At the RPBE ΔSCF on r2SCAN+rVV10 geometries level, a surface Pd atom (bonded to 9 Pd, and to N of the adsorbate; 0.3 Å above the adsorbate-free surface's top heavy atom; one of 3 alike) beside intact adsorbed HfCp(NMe2)3 on pristine Pd(111) (0.95 nm⁻² coverage) (remark: its lab check passed, but had no case like this) shows a Pd 3d5/2 BE (vs. EF, one-point calibration to experiment) of 335.39 eV and a palladium 3d5/2 core-electron binding energy shift (ΔCEBE) from the same level in the substrate of 0.30 eV. At the RPBE ΔSCF on r2SCAN+rVV10 geometries level, a Cl atom (bonded to 3 Co of the surface) of the adsorbed product of the step TiCl4 → TiCl3* + Cl* on pristine Co(0001) (1.19 nm⁻² coverage) (remark: its lab check passed, but had no case like this; the product may have lower forms) shows a Cl 2p3/2 BE (vs. EF, one-point calibration to experiment) of 198.66 eV. According to HSE06 on r2SCAN+rVV10 geometries, magnesium- and titanium-codoped wurtzite AlN, with 8.33% and 8.33% of cation sites occupied, respectively (Al40Mg4Ti4N48 SQS (one configuration), (0001) film strained biaxially by -1%, homogeneous +P to -P or reverse switching through the layered hexagonal structure) has a calculated energy gap (at the transition state) of 2.24 eV. At the r2SCAN+rVV10//rev-vdW-DF2 level, Mo(cyclo[CCHCHCHCH]) adsorbed on Si-terminated Mo5Si3(110) (remark: the same calculation in rev-vdW-DF2 missed its lab check) shows a formation energy E_f with respect to solid molybdenum and gaseous CH4 and H2 of 5.97 eV. At the HSE06 on r2SCAN geometries level, a Ga atom (bonded to 4 O at 1.81 to 1.92 Å) (the highest in coupling of 6 such) in amorphous ternary oxide containing gallium and zinc in a mole ratio of 1 to 1 (defect-free quenched configuration #3) (remark: such values missed their lab check; a learned potential made the glass) shows a ⁷¹Ga NMR quadrupolar coupling parameter C_Q of 23.1 MHz. According to ωB97X-D3(BJ), the transition state for conversion of MoF6 and CH3CH2OH into Mo(CH3CH2O)F5 and HF by homogeneous vapor-phase protonolysis (along the singlet reaction coordinate) has a magnitude of the imaginary vibrational frequency of 444 cm-1 and a q_Hirshfeld (first reactant fragment) of -0.09 e. At the r2SCAN+rVV10 level, BCl3 adsorbed on α-cristobalite SiO2(101) with 4.9 Cl per nm² (coverage 0.61 per nm², intact) shows a distortion energy of the surface on adsorption of 0.01 eV, an E(adsorbate in adsorbed geometry) − E(relaxed free adsorbate) of 0.00 eV, an interaction energy of the strained adsorbate and surface in the distortion/interaction analysis of -0.31 eV, a change in nonlocal dispersion energy on adsorption of -0.24 eV, a change in vibrational zero-point energy (ZPE) due to adsorption of 0.01 eV and a highest harmonic ν̃ of the adsorbate of 950 cm-1. At the DD-r2SCAN level, the gallium-scandium pair (Ga_Si–Sc_Si) in 4H-SiC (P6_3mc) (lowest-energy configuration for each charge state) (remark: not checked against measurements) shows a lowest principal value of the elastic dipole tensor for q = -1, EF = E_VBM (positive = expansive) of 15.8 eV, an intermediate principal component of the defect elastic dipole in charge state -1, Fermi energy at the valence-band maximum, positive for a defect that expands the host of 21.4 eV and a highest principal component of the elastic dipole tensor, P_max (charge state -1, Fermi level at the valence band maximum, positive for expansion of the host) of 22.0 eV. At the r2SCAN with HSE06 band edges level, silver in an interstitial position (Ag_i) in B20 RuSi (remark: a lower state may be missing; the guest may have taken a host atom's site; a further charge may be stable; this method missed its lab check) shows a most positive stable charge state of 1 e. According to PBEsol, randomly placed In atoms on Si sites in NiSi (Pnma) (3.1 per 100 lattice sites, or 6% of the Si sites) has a root-mean-square displacement of atoms from their ideal lattice positions of 0.10 Å and a largest principal strain against the perfect crystal at equal volume, in any cell, uncertain by up to 2 points of 1.3 %. According to PBEsol ΔSCF on r2SCAN+rVV10 geometries, a surface Ti atom (bonded to H and 9 Ti; 0.1 Å below the adsorbate-free surface's top heavy atom; one of 3 alike) beside reacted SiMe2(NMe2)2 (split into C4H10NSi (on Ti), 2 × H (on Ti) and C2H6N (on Ti)) on pristine Ti(0001) (0.84 nm⁻² coverage) (remark: its lab check passed, but had no case like this; other products may be lower) has a Ti 2p3/2 BE (vs. EF, one-point calibration to experiment) of 453.66 eV and a titanium 2p3/2 core-electron binding energy shift (ΔCEBE) from the same level in the substrate of -0.07 eV. At the G0W0@ωB97X-D3(BJ)//ωB97X-D3(BJ) level, gaseous TiCl3(OiPr) (name: trichloro(isopropoxo)titanium) (remark: not checked against measurements) shows a binding energy of occupied level 7, counted from the highest, with levels of like energy grouped of 12.9 eV, a binding energy of occupied level 8, counted from the highest, with levels of like energy grouped of 13.3 eV, a binding energy of occupied level 9, counted from the highest, with levels of like energy grouped of 13.6 eV, a binding energy of occupied level 10, counted from the highest, with levels of like energy grouped of 13.9 eV, a binding energy of occupied level 11, counted from the highest, with levels of like energy grouped of 14.4 eV and a binding energy of occupied level 12, counted from the highest, with levels of like energy grouped of 14.5 eV. At the PBEsol ΔSCF on r2SCAN+rVV10 geometries level, a surface Al atom (bonded to F and 3 N; 1.7 Å below the adsorbate-free surface's top heavy atom) beside reacted SiMe3Cl (split into C3H9Si (on F) and Cl (on Al)) on AlN(0001) with 0.75 F per top-layer Al atom (1.00 nm⁻² coverage) (remark: its lab check passed, but had no case like this; the slab has an unscreened polarization field; the slab's own field lowers the top's lines by roughly 0.55 eV against the substrate's; other products may be lower) shows an aluminum 2p3/2 core-electron binding energy shift (ΔCEBE) from the same level in the substrate of -0.40 eV. According to transition-state theory on r2SCAN+rVV10, the reaction Si-O + H2O → Si-OH + H-O of one molecule with one Si-O bond in amorphous TiSi2O6 network (attack on Si in one SiO4 unit, breaking a representative 1.61 Å bond to the O that bridges 1 Si and 1 Ti at 139°) (remark: not checked against measurements; a learned potential made the glass; other bonds change too; the attacked bond doesn't fully break; a higher saddle may lie on the way; no tunnelling or back reaction) has a log₁₀ A (pre-exponential factor A in s⁻¹, with zero-point correction, 25 °C) of 10.4, a log₁₀ A (pre-exponential factor A in s⁻¹, with zero-point correction, 400 °C) of 10.4 and a log₁₀ A (pre-exponential factor A in s⁻¹, with zero-point correction, 900 °C) of 10.4. According to DD-PBE0 on HSE06 geometries, vanadium replacing silicon in β-Si3N4 (charge -2, spin 3/2, about Cs symmetry, nucleus: Si with 4 N at 1.64 to 1.75 Å, 3.14 Å from the atom with the most spin) (remark: the isotropic part lacks core polarization) has an A_iso(²⁹Si) of -6.57 MHz and a ²⁹Si anisotropic hyperfine parameter b (with A∥ = a + 2b) of 0.48 MHz. According to HSE06, the H interstitial near the interface between HfO2/SiO2 and Si0.75Ge0.25(001) strained to Si (0.1 Å into the Si0.75Ge0.25 from interface 1, the upper (001) face of Si0.75Ge0.25 against SiO2, bonded to 1 Ge + 1 Si at charge +1, bonded to 1 Si at charge -1) (remark: one site in one model; this method missed its lab check) has a U_eff (q = 0) of 0.20 eV. At the r2SCAN ΔSCF on r2SCAN+rVV10 geometries level, an F atom (bonded to C; one of 2 alike) of intact adsorbed CF2 on amorphous Al2O3 with 7.2 F per nm² (coverage 0.90 per nm²) (remark: its lab check passed, but had no case like this; one small patch, and a learned potential made the glass; the surface is metastable, as it has a lower form; at best metastable, as a reacted form is lower; less sure, as electrons probably drifted into a level that the hole pulls down) shows a F 1s BE (vs. E_vac of the adsorbate-free surface, one-point calibration to experiment) of 696.28 eV. At the RPBE//rev-vdW-DF2 level, HCl* → Cl* + H* on Si-terminated TaSi2(10-12) with 5.9 Si/nm² preadsorbed (surface cell area 1.53 nm²) (remark: the search may have missed a lower arrangement of the layer) shows a reaction barrier measured from the adsorbed reactant of 0.15 eV, a reverse reaction barrier with respect to separately adsorbed products of 1.31 eV, an apparent activation barrier, referenced to the gas-phase reactant of 0.20 eV and a ΔETS relative to the clean surface (gas-phase reference for both) of 0.01 eV. According to transition-state theory with Eckart tunneling on ωB97M-V//ωB97X-D3(BJ), the gas-phase reaction SiI(CH3)2(N(CH3)2) + HI = SiI2(CH3)(N(CH3)2) + CH4 (remark: this method missed its lab check on rates) has a log10(k∞/cm³ molecule⁻¹ s⁻¹) at 100 °C of -37.4, a log10(k∞/cm³ molecule⁻¹ s⁻¹) at 200 °C of -32.4, a log10(k∞/cm³ molecule⁻¹ s⁻¹) at 300 °C of -29.2 and a log10(k∞/cm³ molecule⁻¹ s⁻¹) at 400 °C of -26.9. At the HSE06 on r2SCAN geometries level, an O atom (bonded to 4 In; 3.23 Å from the defect) at interstitial H (charge -1; as a hydroxyl; nearest metals In at 2.5 Å, In at 2.7 Å, In at 2.8 Å, In at 3.2 Å and In at 3.3 Å) in amorphous In-Ga-Zn-O (In:Ga:Zn = 4:1:1) (remark: such values missed their lab check; a learned potential made the glass; metals trap two of the electrons, and in HSE06 such forms are almost never as stable as charge +1; includes a lasting rearrangement of the glass) shows a ¹⁷O QCC (C_Q) of -3.42 MHz. According to HSE06-D3(BJ)//r2SCAN+rVV10, the etch step *Ga + *NH + HF(g) + HF(g) → *Ga-F + *NH-H + HF(g) (HF splitting its H-F bond over Ga and NH, with a second HF as the proton's relay) on OH/H-terminated GaN(10-10) (one OH per surface Ga, one H per surface N) (0.99 nm² surface cell) has a calculated thin-slab energy gap before the reaction step, taking surface states into account of 3.84 eV, a pre-reaction highest occupied energy level of the slab with respect to vacuum of -7.14 eV, an E_LUMO (slab, before reaction, vs. vacuum) of -3.30 eV, a calculated thin-slab band gap including surface states after the reaction step and removal of any gaseous product of 3.85 eV, a slab HOMO energy vs. vacuum after reaction, with any gas-phase product removed of -7.40 eV and a lowest unoccupied energy level of the slab relative to vacuum after the reaction step and removal of any gaseous product of -3.56 eV. According to r²SCAN, tin replacing carbon (Sn_C) in NbC (Fm-3m) (remark: not checked against measurements) has a dissolution energy of Sn with bulk Sn and diamond as reference states of 7.35 eV. At the r2SCAN+rVV10 level, the reaction H2S(g) → S(surface) + H2(g) on initially bare TiN(100), after adsorbing 16.8 S per nm² (0.71 nm² cell) (remark: not checked against measurements; a rebuilt layer, which a real surface needn't reach; the slab may be too thin) shows an average ΔE of reaction over the coverage range from zero to the present coverage of -0.12 eV. At the HSE06 on r2SCAN geometries level, a Ga atom (bonded to 5 O; to 4 O without the defect; 2.75 Å from the defect) at interstitial H (charge -1; as a hydroxyl; nearest metals Ga at 2.6 Å, Ga at 2.7 Å, Ga at 2.8 Å, Ga at 2.9 Å and Ga at 3.0 Å) in amorphous ternary oxide containing indium and gallium in a mole ratio of 1 to 5 (remark: such values missed their lab check; a learned potential made the glass; metals trap two of the electrons, and in HSE06 such forms are almost never as stable as charge +1; includes a lasting rearrangement of the glass) shows a ⁷¹Ga NMR quadrupolar coupling parameter C_Q of -22.2 MHz. According to r²SCAN, an O atom (bonded to 2 In and 1 Ga; 2.65 Å from the defect) at interstitial H (charge -1; as H on metal; nearest metals Ga at 1.7 Å, In at 2.1 Å, In at 2.1 Å, In at 2.9 Å and Ga at 3.2 Å) in amorphous In-Ga-Zn-O (In:Ga:Zn = 3:2:1) (remark: such values missed their lab check; a learned potential made the glass; usually not the lowest form at this charge) has a ¹⁷O QCC (C_Q) of 6.02 MHz and a quadrupolar asymmetry parameter ηQ of 0.37. According to RPBE//rev-vdW-DF2, the reaction of adsorbed cyclo[C(CHCH3)CHCHCHCH] with adsorbed O to adsorbed cyclo[C(CHCH2)CHCHCHCH] and OH on Rh(100) (remark: not checked against measurements) has a ΔrE for separately adsorbed species of -0.29 eV. At the HSE06 level, cobalt replacing silicon (Co_Si) in zinc blende Si0.5Ge0.5 (an ordered alloy, charge -1, spin 1, about Cs symmetry, nucleus: Si with 4 Ge at 2.39 to 2.41 Å, 3.92 Å from the atom with the most spin, mean of 2 alike) (remark: the isotropic part lacks core polarization) shows a ²⁹Si A-tensor principal component of least magnitude of -7.29 MHz, a ²⁹Si A-tensor principal component of second-largest magnitude of -7.40 MHz and a largest-magnitude principal value of the ²⁹Si hyperfine tensor of -9.70 MHz. At the HSE06 level, interstitial H in amorphous Ga-Sn-Zn oxide (Ga:Sn:Zn = 1:2:4) (mean over sites) (remark: a learned potential made the glass; not checked against measurements) shows an Ea,min (single proton hop to another O, q = +1) of 0.74 eV and a lowest Em for one H jump from metal to metal, charge -1 of 0.84 eV. At the harmonic transition-state theory on rev-vdW-DF2 level, the reaction TiCpCl3* → Ti(cyclo[CCHCHCHCH])Cl3* + H* on Al-terminated γ-TiAl(110) precovered with 7.3 Cl per nm² (surface cell area 1.37 nm²) (remark: this method missed its lab check on clean surfaces' barriers; the surface itself rearranges; the layer rearranges into a lower form than its reference; counts from the reactant's rearranged layer; the top may be too high, as its layer is in a higher form than the reactant's; the search may have missed a lower arrangement of the layer; may include a further rebuilding of the surface; the layer is metastable; may be too fast, as any rise to the separated fragments isn't counted) shows a log10 of the rate constant of the forward reaction in s⁻¹ at 200 °C of 0.2, a log10 of the rate constant of the forward reaction in s⁻¹ at 300 °C of 2.3 and a log10 of the rate constant of the forward reaction in s⁻¹ at 400 °C of 3.8. According to B2GP-PLYP-D3(BJ)//ωB97X-D3(BJ), the gas-phase dissociation Pt(CO)2(PMe3) → Pt(CO)2 + PMe3 (remark: not checked against measurements) has a bond dissociation energy at 0 K of 1.56 eV. At the ωB97M-V/SMD//B3LYP-D4 level, the aqueous cleavage of the Si-O bond of Si(OH)-O at a corner of the cage Si4O6, whose other corners bear H (a cluster model of SiO2) by water (helped by H3PO4) (3 further explicit waters, etchant at 1 mol/L, an alternative to the lowest path found, associative path) (remark: this method missed its lab check) shows a ΔG‡ at 25 °C (maximum rise in G from the reactants or any prior minimum) of 73.7 kJ/mol. According to ωB97M-V/SMD//B3LYP-D4, F⁻-induced Si-Ge bond rupture with NH4⁺ present in the SiH(GeH3)2-GeH3 cluster model of SiGe in aqueous media (1 M pre-complexed etchant, +3 explicit H2O, associative route) (remark: this method missed its lab check) has a free energy of the pre-reaction complex with respect to the isolated reactants at 25 °C of 30.4 kJ/mol, a relative Gibbs energy of intermediate 1 (adduct, 25 °C, separated reactants = 0) of 55.9 kJ/mol, a ΔG of the second intermediate vs. separated reactants (bond broken, new group bound to the center, 25 °C) of 78.6 kJ/mol, a ΔG‡ of TS3 for Si–O formation with H transfer at 25 °C, measured from the separated reactants of 93.2 kJ/mol and a free energy of the product complex with respect to the isolated reactants at 25 °C of -4.8 kJ/mol.